DFT results

r2SCAN+rVV10 predicts that Ni2ZnB (C2/m) has a total magnetic moment per atom of 0.00 μB per atom.
r2SCAN gives Zr5Ge2Bi2 (Cmce, no. 64) a total magnetic moment per atom of 0.00 μB per atom.
r2SCAN+rVV10 predicts that Ni4Pt5 (C2/m) has a total magnetic moment per atom of 0.62 μB per atom.
vdW-DF-cx predicts that Sb4(AsO4)(PO4)3 (Cm, no. 8) has a total magnetic moment per atom of 0.00 μB per atom.
HSE06 predicts that the yttrium molybdenum oxide Y3MoO6 (R-3, no. 148) has a total magnetic moment per atom of 0.00 μB per atom.
r2SCAN predicts that alpha-NaFeO2-type KBiS2 has a total magnetic moment per atom of 0.00 μB per atom.
r2SCAN gives the gadolinium niobium vanadium oxide Gd8Nb7VO32 (C2, no. 5) (remark: the magnetic order is undecided) a total magnetic moment per atom of 0.00 μB per atom.
r2SCAN+U gives GdWO4Br (P-1) (remark: the magnetic order is undecided) a total magnetic moment per atom of 0.00 μB per atom.
r2SCANh predicts that Cd8Be8O15Se (C2, no. 5) has a total magnetic moment per atom of 0.00 μB per atom.
r2SCAN gives Sr2PoO (P4/nmm, no. 129) a total magnetic moment per atom of 0.00 μB per atom.
MS2 gives Pd15InBi4 (P4/mmm) a total magnetic moment per atom of 0.00 μB per atom.
HSE06 gives ZnCo16Ge7O32 (Cm) a total magnetic moment per atom of 0.89 μB per atom.
r2SCAN+rVV10 gives Mg2Sn2As3P (C2, no. 5) a total magnetic moment per atom of 0.00 μB per atom.
HSEsol gives CaZnSi2O6 clinopyroxene a total magnetic moment per atom of 0.00 μB per atom.
r2SCAN gives HfZr5Si4 (P4/m) a total magnetic moment per atom of 0.00 μB per atom.
r2SCAN predicts that NbSiO4 (I41/amd, no. 141) has a total magnetic moment per atom of 0.00 μB per atom.